1. ion-pair process e⁻ + AlCl(NiPr2)(g) → AlCl⁻(g) + NiPr2⁺(g, rearranged) + e⁻: ωB97M-V//ωB97X-D3(BJ) (remark: not checked against measurements) minimum energy thermochemically required for the reaction at 0 K 6.73 eV
2. the gas-phase ion-pair formation e⁻ + ReCl2 → ReCl⁺ + Cl⁻ + e⁻: B2GP-PLYP-D3(BJ)//ωB97X-D3(BJ) (remark: not checked against measurements) minimum energy thermochemically required for the reaction at 0 K 8.84 eV
3. gas-phase dissociative electron attachment e⁻ + TeCl(NHMe) → TeCl + NHMe⁻: ωB97M-V//ωB97X-D3(BJ) (remark: not checked against measurements) minimum energy thermochemically required for the reaction at 0 K 1.75 eV
4. dissociative (e,2e) reaction of gas-phase IrS yielding Ir⁺ and atomic S: B2GP-PLYP-D3(BJ)//ωB97X-D3(BJ) (remark: not checked against measurements; includes a large, rough spin-orbit shift; a ground state's spin is unsure) minimum energy thermochemically required for the reaction at 0 K 13.15 eV
5. gas-phase ion-pair formation e⁻ + RhCp(py) → Rh(py)⁺ (rearranged) + Cp⁻ + e⁻, py: pyridine: B2GP-PLYP-D3(BJ)//ωB97X-D3(BJ) (remark: not checked against measurements) minimum energy thermochemically required for the reaction at 0 K 8.59 eV
6. gas-phase ion-pair formation e⁻ + SiMe3(OtBu) → SiMe2(OtBu)⁺ + CH3⁻ + e⁻: ωB97M-V//ωB97X-D3(BJ) (remark: not checked against measurements) minimum energy thermochemically required for the reaction at 0 K 9.58 eV
7. the gas-phase dissociative ionization e⁻ + SiFClBr2 → SiFBr2 + Cl⁺ + 2 e⁻: PBE0-D3(BJ)//ωB97X-D3(BJ) (remark: not checked against measurements) minimum energy thermochemically required for the reaction at 0 K 17.54 eV
8. the gas-phase dissociative ionization e⁻ + ZrCl3(OMe) → ZrCl2(OMe) + Cl⁺ + 2 e⁻: PBE0-D3(BJ)//ωB97X-D3(BJ) (remark: not checked against measurements) minimum energy thermochemically required for the reaction at 0 K 17.93 eV
9. gas-phase ion-pair formation e⁻ + SnCl4(thf) → SnCl4⁻ + THF⁺ + e⁻, thf: tetrahydrofuran: B2GP-PLYP-D3(BJ)//ωB97X-D3(BJ) (remark: not checked against measurements) minimum energy thermochemically required for the reaction at 0 K 7.48 eV
10. gas-phase ion-pair formation e⁻ + SiCl4(NHMe2) → SiCl3(NHMe2)⁺ + Cl⁻ + e⁻: PBE0-D3(BJ)//ωB97X-D3(BJ) (remark: not checked against measurements) minimum energy thermochemically required for the reaction at 0 K 5.65 eV
11. dissociative electron capture by SiH2(CF3) in the gas phase giving SiH2 + CF3⁻: r2SCAN-D4//ωB97X-D3(BJ) (remark: not checked against measurements) minimum energy thermochemically required for the reaction at 0 K 1.26 eV
12. gas-phase negative ion formation via e⁻ + SOBr → SBr + O⁻: r2SCAN-D4//ωB97X-D3(BJ) (remark: not checked against measurements) minimum energy thermochemically required for the reaction at 0 K 3.43 eV
13. gas-phase dissociative electron attachment e⁻ + Ru(C4H6)(CO)2 → Ru(CO)2⁻ + 1,3-C4H6, ligand: butadiene: ωB97M-V//ωB97X-D3(BJ) (remark: not checked against measurements) minimum energy thermochemically required for the reaction at 0 K 1.51 eV
14. ionizing collision of an electron with a free SiFCl molecule producing SiF + Cl⁺ + 2e: PBE0-D3(BJ)//ωB97X-D3(BJ) (remark: not checked against measurements) minimum energy thermochemically required for the reaction at 0 K 17.57 eV
15. the gas-phase dissociative ionization e⁻ + MgCp(SH) → MgCp⁺ + SH + 2 e⁻: ωB97M-V//ωB97X-D3(BJ) (remark: not checked against measurements) minimum energy thermochemically required for the reaction at 0 K 10.17 eV
16. gas-phase dissociative electron attachment e⁻ + MoO(OMe)2 → Mo(OMe)2 + O⁻: PBE0-D3(BJ)//ωB97X-D3(BJ) (remark: not checked against measurements; a ground state's spin is unsure) minimum energy thermochemically required for the reaction at 0 K 5.37 eV